Simulation summary

When thermal ALD of CuAl2 on Al/Cu-terminated θ-CuAl2(101) from [Cu(Me-amd)]2, then AlCl3, then H2 (doses: 10 Pa for 2 s then 100 Pa for 10 s then 100 Pa for 10 s, with 5 s purges, Me-amd: N,N'-dimethylacetamidinate) is calculated with a mean-field microkinetic model on r2SCAN+rVV10//rev-vdW-DF2 (worse than guessing on published processes) (remark: this model missed its lab check; growth from the precursor alone may be false; the precursor already loosens a ligand as it lands; the model has no sink for the precursor's carbon, so any that stays limits growth; saturation is unsure, as dense layers rebuild the surface; no growth of CuAl2, with solid C favoured; that may be false, as this functional puts deposition too far uphill; a gap in growth may be false, as a full layer can jam in the model), the net GPC (Al, 200 °C) is 0.00 atoms/nm² and the net GPC (Cu, 200 °C) is 0.012 atoms/nm².